Calculated properties

TiNbGe2Si2 (F222) was studied in PET-MAD-S 1.6 (machine-learned potential) (remark: without LO-TO splitting), where its top optical phonon equals 366 cm-1.

Within PBEsol, AlSc2YN4 (Cmmm) (+3.6% biaxial (010) strain at constant perpendicular cell length) is found to have a calculated smallest direct gap of 0.275 eV.

Ti2Zr4O3 (C2/m) was studied in r²SCAN, where its density of states within about 0.4 eV of the Fermi level equals 0.344 states/eV per atom, its highest zone-centre vibration of the computed cell equals 454.1 cm⁻¹ and its energy of mixing from Ti2O and Zr2O in the P-3m1 structure equals 60.85 meV/atom.

TiNbCr4 (F-43m) was studied in MS1, where its volume equals 13.3 Å³/atom.

Within PBEsol, NiPdF6 (R-3) (remark: without LO-TO splitting) is found to have a top optical phonon of 553 cm-1.

VMo3Ta2C3 (P3m1) (lattice fixed to that of Ta2Nb3VC3) was studied in r²SCAN, where its phonon-limited resistivity at 300 K equals 39.1 μΩ cm.

Within r²SCAN, WMoGe2Si2 (Amm2) is found to have a lattice constant a of 4.617 Å, a lattice constant b of 4.620 Å, a lattice constant c of 7.993 Å, a density of 9.374 g/cm³ and a mean distance to the nearest neighbour of 2.622 Å.

MoNb5 (Cmmm) was studied in MACE-MPA-0 (machine-learned potential) (remark: without LO-TO splitting), where its top optical phonon equals 226 cm-1.

Within r²SCAN, Ba4AuZn (P4/mmm) is found to have an energy of formation of -0.34 eV/atom.

Within r²SCAN+D3(BJ), InGa3Ge4O14 (R-3m) is found to have a highest zone-centre vibration of the computed cell of 920.9 cm⁻¹.

ScCsC2S6 (R-3) was studied in PET-OMat-S (machine-learned potential), where its volume equals 27.1 Å³/atom.

Within PBEsol, V5Ni (Cmmm) (remark: without LO-TO splitting) is found to have a top optical phonon of 306 cm-1.

ordered Sn0.25Si0.75 (Cm) was studied in PBEsol, where its energy of formation equals 0.10 eV/atom.

Pt2HfSe5Te (P3m1) ((0001) plane strained biaxially by -2.4%) was studied in HSE06+D3(BJ), where its calculated smallest direct gap equals 1.409 eV.

Hf2GeS4Se2 (Cm) ([010] axis strained uniaxially by -0.5%) was studied in rVV10, where its energy relative to the unstrained cell equals 0.208 meV/atom and its uniaxial stress, positive in tension equals -0.560 GPa.

Within PBE0-1/3, Cu2SiS3 (Cmc21) ((001) plane strained biaxially by -1%) is found to have a volume of 17.6 Å³/atom.